{"formula": "wurtzite GaN", "sg": "P63mc", "case": "Be on Ga's site next to In on Ga's site, charge 0, spin 1/2, about C1 symmetry, nucleus: Ga with 4 N at 1.93 to 1.95 Å, 1.94 Å from the atom with the most spin", "xc": "DD-PBE0 on HSE06 geometries", "e²qQ/h for ⁶⁹Ga [MHz]": 14.0, "net unpaired spin inside the atomic Voronoi polyhedron [electrons]": -0.005}